LDA predicts that wurtzite AlN with Mg on 12.5% of the cation sites and Si on 12.5% of the cation sites (stress-free, one quasi-random Al36Mg6Si6N48 cell) has a static dielectric constant perpendicular to c at fixed strain of 8.38 and an εzz (static, z ∥ c) at constant strain of 9.79. HSE06 predicts that an Al_Ga center in gallium phosphide (GaP) (Δμi = 0 for all elements, relative to the elemental phases) (remark: not checked against measurements) has a defect formation energy at mid-gap of -0.41 eV, an equilibrium charge state for a mid-gap Fermi level of 0.00 e and a formation energy (charge 0, Fermi level at VBM) of -0.41 eV. PBE0-D3(BJ) predicts that the gas-phase reaction SiH3N(C(CH3)(NCH3))(CH3) → HMe-amd + SiH2 (HMe-amd: N,N'-dimethylacetamidine) (remark: the same calculation in ωB97M-V missed its lab check on main-group barriers; the saddle lies below the separated products) has an enthalpy of activation at 298 K for a single step of 126.3 kJ/mol and an entropy of activation at 298 K and 1 bar for a single step of -6 J/(mol K). rev-vdW-DF2 predicts that the band of the antisymmetric C-F stretch of CF bonded to C and two F (mixed with the skeletal bend at C bonded to C and three F; the lower in wavenumber of 2 such; one mode per cell) at the reacting site after the step OH* + CF3COOH → O2CCF3* + H2O on hydroxylated m-HfO2(-111) with 2.3 terminal and 2.3 bridging OH groups per nm² (computational cell 1.3 nm² in area) (remark: such values missed their lab check in r2SCAN+rVV10; the product may have lower forms) has a wave number (harmonic) of 1078 cm⁻¹. rev-vdW-DF2 predicts that the reaction Ir(cyclo[CCHCHCHCH])* → Ir* + cyclo[CCHCHCHCH]* on Si-terminated IrSi(011) (axes b < a < c) (remark: the saddle has no imaginary mode on a rigid slab) has an Ir-C separation at the saddle point for the dissociating bond of 2.97 Å, a Bader charge on the adsorbate in the transition state (net) of -1.55 e and a change in forward activation energy on including zero-point energy of -0.04 eV. CCSD(T)//ωB97X-D3(BJ) predicts that the gas-phase ion-pair formation e⁻ + Se(NH2)(NEtMe) → Se(NEtMe)⁺ + NH2⁻ + e⁻ (remark: not checked against measurements) has a reaction threshold energy from thermochemistry at 0 K of 8.98 eV. RPBE at r²SCAN's lattice gives interstitial N in monoclinic ZrO2 (P21/c) (charge +1, C1 symmetry) an average N–O bond length over 2 bonds to the defect N of 1.490 Å. HSE06 on r²SCAN geometries predicts that an O atom (neighbours Ga at 1.86 Å (which has 4 O), Ga at 2.14 Å (5 O), In at 2.25 Å (4 O), In at 2.52 Å (4 O); 2.91 Å from the defect) at an O vacancy (charge +1; the missing O was bonded to 2 In, 1 Ga and 1 Zn; nearest metals In at 2.0 Å, In at 2.0 Å, Ga at 2.2 Å, Zn at 2.5 Å and Zn at 3.6 Å) in amorphous indium gallium zinc oxide with an atomic ratio of In:Ga:Zn = 1:3:2 (remark: a learned potential made the glass; this form is never the stable one in HSE06) has a l = 0 component of the spin population in the atom's PAW augmentation sphere of 0.018 electrons and an atomic p spin population (PAW sphere) of 0.062 electrons. r²SCAN+rVV10 gives SiH3(NMe2) adsorbed on amorphous Si2N2O with 1.7 NH2, 3.4 OH and 3.4 NH per nm² (molecularly adsorbed at 0.85 per nm²) (remark: one small patch, and a learned potential made the glass; the surface is metastable, as it has a lower form) an E_def(surface) of 0.03 eV, an adsorbate distortion energy of 0.03 eV, an interaction energy of the deformed adsorbate and surface of -0.65 eV and a dispersion component of the adsorption energy from the nonlocal correlation functional of -0.32 eV. rev-vdW-DF2 gives the reaction Pt(acac)2(g) + H2(g) → Pt(s) + 2 CH3C(O)CHCCH2(g) + 2 H2O(g) (acac: acetylacetonate) (remark: this method missed its lab check, putting depositions too far uphill) an electronic energy of reaction of 2.29 eV, a reaction Gibbs energy at 200 °C with all gaseous species at partial pressures of 1 bar of 0.20 eV, a reaction Gibbs energy at 300 °C with all gaseous species at partial pressures of 1 bar of -0.22 eV and a reaction Gibbs energy at 400 °C with all gaseous species at partial pressures of 1 bar of -0.63 eV. rev-vdW-DF2 gives the loss of one H atom from adsorbed H2O to the Ru(0001) surface, leaving OH* and H* (remark: this method missed its lab check) a forward activation barrier from the adsorbed reactant of 0.81 eV and an ETS relative to the gas-phase reactant of 0.20 eV. r²SCAN-D4//ωB97X-D3(BJ) gives the gas-phase EI fragmentation pathway Ta(SH)4 + e⁻ → [Ta(SH)3]⁺ + SH + 2e⁻ (remark: not checked against measurements) a reaction threshold energy from thermochemistry at 0 K of 10.70 eV. HSE06 (partly with r²SCAN force constants) + T-matrix and Boltzmann transport gives Ti on Zn's site in ZnInGaO4 (R3m) (ordered model, charge +2, no free-carrier scattering, 1e20 defects/cm³, averaged over directions) (remark: the same calculation in r2SCAN missed its lab check on dopants that give free carriers; the real, disordered material conducts heat much less well) a phonon thermal conductivity at 300 K with the defect's mass mismatch but unchanged force constants of 25.1 W/m·K. r²SCAN-D4//ωB97X-D3(BJ) predicts that the reaction SbFBr(g) → SbF(g) + Br(g) (remark: not checked against measurements) has a BDE at 0 K of 2.89 eV. rev-vdW-DF2 predicts that a 4-atom In cluster on a free monolayer of MoS2, with one top S in 16 missing (lowest form found, unreacted with the surface) (remark: the same calculation in r2SCAN+rVV10 missed its lab check; the flat form isn't level) has a binding energy per atom relative to free atoms (positive = bound) of 2.21 eV. optB88-vdW//r²SCAN+rVV10 predicts that Hf(NO3)4 adsorbed on amorphous MoO3 with 4.1 × 10¹⁴ OH/cm² (model of Mo native oxide) (1.46 nm² of surface per supercell) (remark: not checked against measurements; one patch of a glass that a learned potential made) has a molecular adsorption energy, E(surface + molecule) − E(surface) − E(molecule) of -1.37 eV. r²SCAN+rVV10 gives the band of the C-H stretch of CH bonded to three C (5 modes per cell) at the reacting site before the step C-H* + MoO2Cl2 → C-MoO2Cl* + HCl on H-terminated diamond(111) (one H per surface C atom) (computational cell 0.9 nm² in area) (remark: not checked against measurements) an IR band intensity per simulation cell (electric field along the surface normal) of 77 km/mol. DD-r²SCAN predicts that a P_O center in alpha-Al2O3 (R-3c, No. 167) (spin state with total moment 0 μB for defect charge +3 and 1 μB for defect charge +2, metastable form of the defect at charge +3) (remark: it has rearranged away from the named sites; one charge is never the lowest (negative U)) has an ε(+3/+2) − Ev of 4.24 eV and an Ec − ε(+3/+2) of 5.90 eV. harmonic transition-state theory on optB88-vdW//rev-vdW-DF2 predicts that the reaction MoCl* → Mo* + Cl* on Si-terminated tetragonal MoSi2(112) precovered with 12.1 O per nm² (1.24 nm² cell) (remark: the same calculation in rev-vdW-DF2 missed its lab check on clean surfaces' barriers; the surface itself rearranges; the layer rearranges into a higher form than its reference, and a lower one may exist; an adsorbed atom has sunk below the surface; the layer has a lower arrangement that the search missed; the saddle has no imaginary mode on a rigid slab; may include a further rebuilding of the surface) has a log₁₀ of the forward rate constant kf (s⁻¹) at 200 °C of 11.6, a log₁₀ of the forward rate constant kf (s⁻¹) at 300 °C of 11.8, a log₁₀ of the forward rate constant kf (s⁻¹) at 400 °C of 11.9 and a log10 of the backward rate constant in site⁻¹ s⁻¹ at 300 °C and unit coverages of 6.0. r²SCAN + Landauer transport predicts that the fcc Cu(111) / ~15 Å melt-quenched TaN / fcc Cu(111) junction (mean of 3 small samples, listed from the bottom up, close-packed rows parallel, the two leads aligned) (remark: this method missed its lab check on sharp joins of pure metals; a learned potential made the glass) has a specific resistance of 5.75 fΩ m². PBE0-D3(BJ)/SMD//B3LYP-D4 predicts that the aqueous cleavage of the Ta-O bond of TaO(OH)2-OTaO(OH)2 (a cluster model of Ta2O5) by H2PO4⁻ (3 further explicit waters, etchant at 1 mol/L, a path on which the metal first binds the new group) (remark: this method missed its lab check; includes the metal's uptake of water; the metal may hold too few waters; forms with a further bridge, which can be much lower, were left out) has a ΔG of the reactant complex vs. separated reactants (25 °C) of -48.2 kJ/mol, an activation free energy from the separated reactants to the first transition state (Ta–O bond formation) at 25 °C of -27.4 kJ/mol, a Gibbs free energy of the first intermediate (bond intact, new non-water ligand on the metal) relative to the separated reactants at 25 °C of -83.0 kJ/mol, a G(TS2) − G(separated reactants) for H transfer at 25 °C of -51.3 kJ/mol, a Gibbs free energy of the second intermediate (bond intact, new non-water ligand on the metal) relative to the separated reactants at 25 °C of -60.0 kJ/mol and a G_rel of the product complex (25 °C, reference: infinitely separated reactants) of -37.6 kJ/mol. r2SCAN gives a Zn atom (neighbours O at 1.98, 1.99, 2.00, 2.23 and 2.34 Å; nearest metal Zn at 2.94 Å; 4.29 Å from the defect) at interstitial H (charge 0; as H on metal; nearest metals Zn at 1.7 Å, Ga at 2.3 Å, Ga at 2.6 Å, Ga at 2.9 Å and Ga at 3.0 Å) in amorphous indium gallium zinc oxide with an atomic ratio of In:Ga:Zn = 1:2:1 (remark: a learned potential made the glass; the isotropic part lacks core polarization; this form is never the stable one in HSE06) a ⁶⁷Zn isotropic hf coupling of 6.8 MHz, a smallest-magnitude principal component of the zinc-67 hyperfine interaction of 5.5 MHz, an intermediate-magnitude principal component of the zinc-67 hyperfine interaction of 6.4 MHz and a principal ⁶⁷Zn hyperfine coupling constant of largest magnitude of 8.7 MHz. HSE06 on r²SCAN geometries predicts that an O atom (bonded to 2 In and 2 Zn at 1.93 to 2.14 Å) in indium zinc oxide (amorphous, 1 In per 1 Zn) (quenched sample no. 2, free of defects) (remark: such values missed their lab check; a learned potential made the glass) has a NQCC C_Q for ¹⁷O of -1.98 MHz. HSE06+rVV10 on r²SCAN+rVV10 geometries predicts that one Ta atom on an unsupported 1H-MoS2 monolayer in which a single Mo is replaced with Nb (remark: the same calculation in r2SCAN+rVV10 missed its lab check; a lower state that displaces an atom of the sheet isn't counted) has a binding energy at the most stable site, relative to the free atom (positive = bound) of 4.92 eV and an energy of the most strongly bound site measured from the adatom state on the pristine sheet of -2.00 eV.